Within SG4, Pd8Al (I4/mmm, no. 139) is found to have an electronic DOS in a window of about ±0.2 eV centered on the Fermi energy of 1.109 states/eV per atom.
Within LDA, the (100) surface of MgIrZn2 (I4/mmm) (7.6 Å film) (remark: doubtful) is found to have an electronic DOS in a window of about ±0.2 eV centered on the Fermi energy of 0.514 states/eV per atom.